Computed values

crystal	symmetry	theory	remark	mixing energy relative to VW3 and VCr3 in the Fm-3m structure [meV atom⁻¹]
V3Cr4W5	Imm2	LDA	doubtful: it includes the strain energy of another functional's geometry	53.65
V3Cr2W7	Immm	LDA	doubtful: it includes the strain energy of another functional's geometry	39.01